First-principles data

Q: What does r²SCAN give for a-Si0.58Zr0.23B0.19O1.91 (remark: a learned potential made the glass)?
A: The dielectric constant κ (static) is 6.18.